uncovered Ru(0001) compared with hydroxyl-covered monoclinic ZrO2(-111), bridging OH density 4.5 nm⁻², initial uptake of bis(ethylcyclopentadienyl)ruthenium after the inhibitor (dimethylamino)trimethylsilane (100 Pa; a layer with a one-molecule gap in each cell wherever it stays), P_prec = 10 Pa
functional: transition-state theory on r2SCAN+rVV10 (no better than guessing on published processes)
remark: this method missed its lab check on sticking probabilities; first steps on ideal surfaces, not a film's selectivity; this approach missed its lab check on selectivity; uptake on Ru(0001) may be too high
log10(R_Ru(0001)/R_ZrO2) for uptake at 150 °C: 31.7